| formula | system | method | remark | ΔEB(O 1s, initial state) with respect to the pristine-film O average [eV] | O 1s binding energy shift in the initial-state approximation, relative to the same atom without the defect [eV] |
|---|---|---|---|---|---|
| amorphous-phase InGaZnO₄ | O atom (bonded to 4 Zn; 2.43 Å from the defect) at an O vacancy (charge 0; the missing O was bonded to 1 In, 1 Ga and 2 Zn; nearest metals Zn at 1.5 Å, Ga at 2.0 Å, Zn at 2.3 Å, In at 2.9 Å and Ga at 3.3 Å) | r²SCAN | not checked against measurements; a learned potential made the glass; with the core hole its sign may differ | 0.67 | 0.56 |
| amorphous 4:2:3 indium-gallium-zinc oxide | O atom (bonded to 2 In, 1 Ga and 1 Zn; 3.98 Å from the defect) at interstitial H (charge -1; as H on metal; nearest metals In at 1.9 Å, In at 2.1 Å, In at 3.0 Å, Zn at 3.3 Å and Ga at 3.6 Å) | r²SCAN | not checked against measurements; a learned potential made the glass; usually not the lowest form at this charge; without the cell's charged background, about 0.2 eV higher per unit of positive charge; with the core hole its sign may differ | 0.34 | 0.05 |
| amorphous 2:1:1 indium-gallium-zinc oxide | O atom (bonded to 2 In and 1 Ga; 3.81 Å from the defect) at an O vacancy (charge 0; the missing O was bonded to 2 In and 1 Ga; nearest metals In at 1.6 Å, In at 1.8 Å, In at 2.7 Å, Ga at 2.8 Å and Ga at 3.4 Å) | r²SCAN | not checked against measurements; a learned potential made the glass; with the core hole its sign may differ | -0.45 | -0.13 |
| amorphous Ga-Zn mixed oxide with a molar Ga-to-Zn ratio of 2:1 | O atom (bonded to 3 Ga; 2.74 Å from the defect) at an O vacancy (charge 0; the missing O was bonded to 2 Ga and 1 Zn; nearest metals Ga at 1.5 Å, Ga at 1.7 Å, Zn at 2.2 Å, Ga at 3.2 Å and Ga at 3.3 Å) | r²SCAN | not checked against measurements; a learned potential made the glass; with the core hole its sign may differ | -0.01 | -0.08 |
| amorphous 1:1:2 indium-gallium-zinc oxide | O atom (bonded to 2 In and 2 Zn; 3.92 Å from the defect) at an O vacancy (charge +2; the missing O was bonded to 3 In and 1 Zn; nearest metals In at 2.1 Å, In at 2.2 Å, Zn at 2.4 Å, In at 2.8 Å and Zn at 3.5 Å) | r²SCAN | not checked against measurements; a learned potential made the glass; includes a lasting rearrangement of the glass; without the cell's charged background, about 0.2 eV higher per unit of positive charge; with the core hole its sign may differ | -0.15 | -0.14 |
| amorphous 2:2:1 indium-gallium-zinc oxide | O atom (bonded to 1 In, 1 Ga and 1 Zn; 3.51 Å from the defect) at interstitial H (charge +1; as a hydroxyl; nearest metals In at 2.3 Å, Ga at 2.6 Å, In at 2.6 Å, In at 2.7 Å and Ga at 2.9 Å) | r²SCAN | not checked against measurements; a learned potential made the glass; without the cell's charged background, about 0.2 eV higher per unit of positive charge; with the core hole its sign may differ | 0.05 | 0.11 |
| amorphous-phase Ga₂O₃ | O atom (bonded to 3 Ga; 3.18 Å from the defect) at an O vacancy holding one H (charge -1; as H on metal; the missing O was bonded to 3 Ga; nearest metals Ga at 1.3 Å, Ga at 1.6 Å, Ga at 2.6 Å, Ga at 3.5 Å and Ga at 3.5 Å) | r²SCAN | not checked against measurements; a learned potential made the glass; metals trap two of the electrons, and in HSE06 such forms are almost never as stable as charge +1; without the cell's charged background, about 0.2 eV higher per unit of positive charge; with the core hole its sign may differ | -0.33 | -0.20 |
| amorphous In-Ga mixed oxide with a molar In-to-Ga ratio of 1:1 | O atom (bonded to 3 In and 1 Ga; 3.31 Å from the defect) at an O vacancy holding two H (charge 0; as two H on metals; the missing O was bonded to 1 In and 2 Ga; nearest metals Ga at 1.9 Å, Ga at 2.0 Å, In at 2.2 Å, In at 3.2 Å and Ga at 3.2 Å) | r²SCAN | not checked against measurements; a learned potential made the glass; with the core hole its sign may differ | 0.35 | 0.07 |